Calculated properties

At the a collision-limit estimate on CCSD(T)//PBE0-D3(BJ) level, the gas-phase reaction [Ca(OMe)2]2 → 2 Ca(OMe)2 (remark: not checked against measurements) shows an upper-bound log10 k(p→∞) at 200 °C, with k in s⁻¹ of -9.7, an upper-bound log10 k(p→∞) at 300 °C, with k in s⁻¹ of -4.9 and an upper-bound log10 k(p→∞) at 400 °C, with k in s⁻¹ of -1.6.
According to a collision-limit estimate on PBE0-D3(BJ), the gas-phase reaction BMe2(vinyl) → BMe2 + vinyl (remark: not checked against measurements) has an upper-bound log10 k(p→∞) at 200 °C, with k in s⁻¹ of -31.4, an upper-bound log10 k(p→∞) at 300 °C, with k in s⁻¹ of -22.5 and an upper-bound log10 k(p→∞) at 400 °C, with k in s⁻¹ of -16.2.
At the a collision-limit estimate on r2SCAN-D4//PBE0-D3(BJ) level, the gas-phase reaction Hf(OMe)4(PMe3) → Hf(OMe)4 + PMe3 (remark: not checked against measurements) shows an upper-bound log10 k(p→∞) at 200 °C, with k in s⁻¹ of 11.9 and an upper-bound log10 k(p→∞) at 300 °C, with k in s⁻¹ of 12.9.
At the a collision-limit estimate on r2SCAN-D4//PBE0-D3(BJ) level, the gas-phase reaction BiMe2Cl → BiMe2 + Cl (remark: not checked against measurements) shows an upper-bound log10 k(p→∞) at 200 °C, with k in s⁻¹ of -20.1, an upper-bound log10 k(p→∞) at 300 °C, with k in s⁻¹ of -13.7 and an upper-bound log10 k(p→∞) at 400 °C, with k in s⁻¹ of -9.3.
According to a collision-limit estimate on r2SCAN-D4//PBE0-D3(BJ), the gas-phase reaction Co(CO)2(NO)(py) → Co(CO)(NO)(py) + CO (py: pyridine) (remark: not checked against measurements; the functionals disagree widely; the program warned about an electronic state) has an upper-bound log10 k(p→∞) at 200 °C, with k in s⁻¹ of -0.3, an upper-bound log10 k(p→∞) at 300 °C, with k in s⁻¹ of 2.9 and an upper-bound log10 k(p→∞) at 400 °C, with k in s⁻¹ of 5.2.
According to a collision-limit estimate on ωB97M(2)//PBE0-D3(BJ), the gas-phase reaction RhCp(C2H4)(CO) → RhCp(CO) + C2H4 (remark: not checked against measurements; a ground state's spin is unsure) has an upper-bound log10 k(p→∞) at 200 °C, with k in s⁻¹ of -4.8, an upper-bound log10 k(p→∞) at 300 °C, with k in s⁻¹ of -0.7 and an upper-bound log10 k(p→∞) at 400 °C, with k in s⁻¹ of 2.2.
At the a collision-limit estimate on r2SCAN-D4//PBE0-D3(BJ) level, the gas-phase reaction AlMeCl2(OMe2) → AlMeCl2 + Me2O (remark: not checked against measurements) shows an upper-bound log10 k(p→∞) at 200 °C, with k in s⁻¹ of 5.4, an upper-bound log10 k(p→∞) at 300 °C, with k in s⁻¹ of 7.6 and an upper-bound log10 k(p→∞) at 400 °C, with k in s⁻¹ of 9.1.
At the a collision-limit estimate on ωB97M(2)//PBE0-D3(BJ) level, the gas-phase reaction AlI2 → AlI + I (remark: not checked against measurements) shows an upper-bound log10 k(p→∞) at 200 °C, with k in s⁻¹ of -1.7, an upper-bound log10 k(p→∞) at 300 °C, with k in s⁻¹ of 1.2 and an upper-bound log10 k(p→∞) at 400 °C, with k in s⁻¹ of 3.3.
According to a collision-limit estimate on PBE0-D3(BJ), the gas-phase reaction V(NH2)4 → V(NH2)3 + NH2 (remark: not checked against measurements) has an upper-bound log10 k(p→∞) at 200 °C, with k in s⁻¹ of -14.8, an upper-bound log10 k(p→∞) at 300 °C, with k in s⁻¹ of -8.9 and an upper-bound log10 k(p→∞) at 400 °C, with k in s⁻¹ of -4.7.
At the a collision-limit estimate on CCSD(T)//PBE0-D3(BJ) level, the gas-phase reaction Sr(allyl)2 → Sr(allyl) + allyl (remark: not checked against measurements; the program warned about an electronic state) shows an upper-bound log10 k(p→∞) at 200 °C, with k in s⁻¹ of -7.2, an upper-bound log10 k(p→∞) at 300 °C, with k in s⁻¹ of -2.6 and an upper-bound log10 k(p→∞) at 400 °C, with k in s⁻¹ of 0.6.
According to a collision-limit estimate on ωB97M(2)//PBE0-D3(BJ), the gas-phase reaction Ta(NtBu)(NEtMe)3 → Ta(NtBu)(NEtMe)2 + NEtMe (remark: not checked against measurements) has an upper-bound log10 k(p→∞) at 200 °C, with k in s⁻¹ of -22.0, an upper-bound log10 k(p→∞) at 300 °C, with k in s⁻¹ of -14.5 and an upper-bound log10 k(p→∞) at 400 °C, with k in s⁻¹ of -9.2.
At the a collision-limit estimate on r2SCAN-D4//PBE0-D3(BJ) level, the gas-phase reaction Ni(CO)3(NCMe) → Ni(CO)3 + MeCN (NCMe: acetonitrile) (remark: not checked against measurements) shows an upper-bound log10 k(p→∞) at 200 °C, with k in s⁻¹ of 8.4, an upper-bound log10 k(p→∞) at 300 °C, with k in s⁻¹ of 10.0 and an upper-bound log10 k(p→∞) at 400 °C, with k in s⁻¹ of 11.1.
According to a collision-limit estimate on ωB97M(2)//PBE0-D3(BJ), the gas-phase reaction Fe(PF3)4 → Fe(PF3)3 + PF3 (remark: not checked against measurements) has an upper-bound log10 k(p→∞) at 200 °C, with k in s⁻¹ of -1.1, an upper-bound log10 k(p→∞) at 300 °C, with k in s⁻¹ of 2.4 and an upper-bound log10 k(p→∞) at 400 °C, with k in s⁻¹ of 4.9.
At the a collision-limit estimate on ωB97M-V//PBE0-D3(BJ) level, the gas-phase reaction SiCl2(OH)2 → SiCl(OH)2 + Cl (remark: not checked against measurements) shows an upper-bound log10 k(p→∞) at 200 °C, with k in s⁻¹ of -36.3, an upper-bound log10 k(p→∞) at 300 °C, with k in s⁻¹ of -27.0 and an upper-bound log10 k(p→∞) at 400 °C, with k in s⁻¹ of -20.4.
At the a collision-limit estimate on CCSD(T)//PBE0-D3(BJ) level, the gas-phase reaction Te(OSiMe3)2 → Te(OSiMe3) + OSiMe3 (remark: not checked against measurements) shows an upper-bound log10 k(p→∞) at 200 °C, with k in s⁻¹ of -13.1, an upper-bound log10 k(p→∞) at 300 °C, with k in s⁻¹ of -7.3 and an upper-bound log10 k(p→∞) at 400 °C, with k in s⁻¹ of -3.2.
According to a collision-limit estimate on CCSD(T)//PBE0-D3(BJ), the gas-phase reaction ZnMe(SiMe3) → ZnMe + SiMe3 (remark: not checked against measurements) has an upper-bound log10 k(p→∞) at 200 °C, with k in s⁻¹ of -14.1, an upper-bound log10 k(p→∞) at 300 °C, with k in s⁻¹ of -8.5 and an upper-bound log10 k(p→∞) at 400 °C, with k in s⁻¹ of -4.6.
At the a collision-limit estimate on ωB97M(2)//PBE0-D3(BJ) level, the gas-phase reaction RhCl → Rh + Cl (remark: not checked against measurements; spin-orbit coupling is treated only roughly; a ground state's spin is unsure) shows an upper-bound log10 k(p→∞) at 200 °C, with k in s⁻¹ of -26.1, an upper-bound log10 k(p→∞) at 300 °C, with k in s⁻¹ of -19.0 and an upper-bound log10 k(p→∞) at 400 °C, with k in s⁻¹ of -14.0.
According to a collision-limit estimate on ωB97M-V//PBE0-D3(BJ), the gas-phase reaction WO(OiPr)4 → WO(OiPr)3 + OiPr (remark: not checked against measurements) has an upper-bound log10 k(p→∞) at 200 °C, with k in s⁻¹ of -19.1, an upper-bound log10 k(p→∞) at 300 °C, with k in s⁻¹ of -12.0 and an upper-bound log10 k(p→∞) at 400 °C, with k in s⁻¹ of -7.1.
At the a collision-limit estimate on ωB97M-V//PBE0-D3(BJ) level, the gas-phase reaction BHMe2 → BHMe + Me (remark: not checked against measurements) shows an upper-bound log10 k(p→∞) at 200 °C, with k in s⁻¹ of -30.8, an upper-bound log10 k(p→∞) at 300 °C, with k in s⁻¹ of -22.2 and an upper-bound log10 k(p→∞) at 400 °C, with k in s⁻¹ of -16.2.
At the a collision-limit estimate on CCSD(T)//PBE0-D3(BJ) level, the gas-phase reaction Si(allyl)F3 → SiF3 + allyl (remark: not checked against measurements; the program warned about an electronic state) shows an upper-bound log10 k(p→∞) at 200 °C, with k in s⁻¹ of -20.5, an upper-bound log10 k(p→∞) at 300 °C, with k in s⁻¹ of -13.7 and an upper-bound log10 k(p→∞) at 400 °C, with k in s⁻¹ of -8.9.
At the a collision-limit estimate on PBE0-D3(BJ) level, the gas-phase reaction RhCp(CO)(PEt3) → RhCp(CO) + PEt3 (remark: not checked against measurements; a ground state's spin is unsure) shows an upper-bound log10 k(p→∞) at 200 °C, with k in s⁻¹ of -9.5, an upper-bound log10 k(p→∞) at 300 °C, with k in s⁻¹ of -4.3 and an upper-bound log10 k(p→∞) at 400 °C, with k in s⁻¹ of -0.7.
According to a collision-limit estimate on PBE0-D3(BJ), the gas-phase reaction VCl3(OiPr) → VCl3 + OiPr (remark: not checked against measurements) has an upper-bound log10 k(p→∞) at 200 °C, with k in s⁻¹ of -15.2, an upper-bound log10 k(p→∞) at 300 °C, with k in s⁻¹ of -9.1 and an upper-bound log10 k(p→∞) at 400 °C, with k in s⁻¹ of -4.9.
According to a collision-limit estimate on r2SCAN-D4//PBE0-D3(BJ), the gas-phase reaction La(OSiMe3)3 → La(OSiMe3)2 + OSiMe3 (remark: not checked against measurements) has an upper-bound log10 k(p→∞) at 200 °C, with k in s⁻¹ of -35.8, an upper-bound log10 k(p→∞) at 300 °C, with k in s⁻¹ of -26.0 and an upper-bound log10 k(p→∞) at 400 °C, with k in s⁻¹ of -19.1.
According to a collision-limit estimate on PBE0-D3(BJ), the gas-phase reaction Ta(O)Et3 → Ta(O)Et2 + Et (remark: not checked against measurements) has an upper-bound log10 k(p→∞) at 200 °C, with k in s⁻¹ of -13.9, an upper-bound log10 k(p→∞) at 300 °C, with k in s⁻¹ of -8.1 and an upper-bound log10 k(p→∞) at 400 °C, with k in s⁻¹ of -4.0.
At the a collision-limit estimate on CCSD(T)//PBE0-D3(BJ) level, the gas-phase reaction GaCl2(acac) → GaCl(acac) + Cl (acac: acetylacetonato) (remark: not checked against measurements) shows an upper-bound log10 k(p→∞) at 200 °C, with k in s⁻¹ of -31.1, an upper-bound log10 k(p→∞) at 300 °C, with k in s⁻¹ of -22.6 and an upper-bound log10 k(p→∞) at 400 °C, with k in s⁻¹ of -16.7.
At the a collision-limit estimate on r2SCAN-D4//PBE0-D3(BJ) level, the gas-phase reaction SiMe3(nPr) → SiMe3 + nPr (remark: not checked against measurements) shows an upper-bound log10 k(p→∞) at 200 °C, with k in s⁻¹ of -17.2, an upper-bound log10 k(p→∞) at 300 °C, with k in s⁻¹ of -10.7 and an upper-bound log10 k(p→∞) at 400 °C, with k in s⁻¹ of -6.2.
According to a collision-limit estimate on ωB97M-V//PBE0-D3(BJ), the gas-phase reaction LaCp3(C2H4) → LaCp3 + C2H4 (remark: not checked against measurements) has an upper-bound log10 k(p→∞) at 200 °C, with k in s⁻¹ of 12.6.
According to a collision-limit estimate on ωB97M(2)//PBE0-D3(BJ), the gas-phase reaction TeH(SiH3) → TeH + SiH3 (remark: not checked against measurements; spin-orbit coupling is treated only roughly) has an upper-bound log10 k(p→∞) at 200 °C, with k in s⁻¹ of -12.4, an upper-bound log10 k(p→∞) at 300 °C, with k in s⁻¹ of -7.4 and an upper-bound log10 k(p→∞) at 400 °C, with k in s⁻¹ of -3.8.
At the a collision-limit estimate on ωB97M(2)//PBE0-D3(BJ) level, the gas-phase reaction SeMe(OSiMe3) → SeMe + OSiMe3 (remark: not checked against measurements) shows an upper-bound log10 k(p→∞) at 200 °C, with k in s⁻¹ of -12.5, an upper-bound log10 k(p→∞) at 300 °C, with k in s⁻¹ of -7.0 and an upper-bound log10 k(p→∞) at 400 °C, with k in s⁻¹ of -3.2.
At the a collision-limit estimate on ωB97M(2)//PBE0-D3(BJ) level, the gas-phase reaction Ti(SiH3)(OMe)3 → Ti(SiH3)(OMe)2 + OMe (remark: not checked against measurements) shows an upper-bound log10 k(p→∞) at 200 °C, with k in s⁻¹ of -28.0, an upper-bound log10 k(p→∞) at 300 °C, with k in s⁻¹ of -19.6 and an upper-bound log10 k(p→∞) at 400 °C, with k in s⁻¹ of -13.7.
At the a collision-limit estimate on CCSD(T)//PBE0-D3(BJ) level, the gas-phase reaction Si(NH2)3(NMe2) → Si(NH2)3 + NMe2 (remark: not checked against measurements) shows an upper-bound log10 k(p→∞) at 200 °C, with k in s⁻¹ of -25.9, an upper-bound log10 k(p→∞) at 300 °C, with k in s⁻¹ of -17.8 and an upper-bound log10 k(p→∞) at 400 °C, with k in s⁻¹ of -12.2.
According to a collision-limit estimate on ωB97M-V//PBE0-D3(BJ), the gas-phase reaction Si(OMe)3(OSiH3) → Si(OMe)2(OSiH3) + OMe (remark: not checked against measurements) has an upper-bound log10 k(p→∞) at 200 °C, with k in s⁻¹ of -37.8, an upper-bound log10 k(p→∞) at 300 °C, with k in s⁻¹ of -27.8 and an upper-bound log10 k(p→∞) at 400 °C, with k in s⁻¹ of -20.7.